3C-SiC, vacancy-B pair (VSi–BSi), 3C polytype, charge -1, spin 1, about Cs symmetry, nucleus: C with 1 B at 1.79 Å and 3 Si at 1.88 Å, 6.25 Å from the atom with the most spin
functional: HSE06
remark: the ground state is unsure; may be spin-contaminated
¹³C Fermi contact term a: -17.2 MHz
dipolar ¹³C hyperfine coupling constant T (A∥ = a_iso + 2T): -1.53 MHz
spin density integrated over the atom's Voronoi cell: -0.035 electrons
s contribution to the site's PAW-sphere spin magnetisation: -0.005 electrons
integrated p spin density inside the atomic PAW sphere: -0.018 electrons

diamond (C), substitutional W (WC), charge 0, spin 1, about Td symmetry, nucleus: C with 4 C at 1.54 Å, 3.57 Å from the atom with the most spin, mean of 6 alike
functional: DD-PBE0 on HSE06 geometries
¹³C Fermi contact term a: 0.00 MHz
dipolar ¹³C hyperfine coupling constant T (A∥ = a_iso + 2T): 0.43 MHz
spin density integrated over the atom's Voronoi cell: 0.000 electrons